HgZnSeTe [P3m1] was studied in MS-PBEl (remark: doubtful: it includes the strain energy of another functional's geometry), where its E_f equals -0.33 eV atom⁻¹.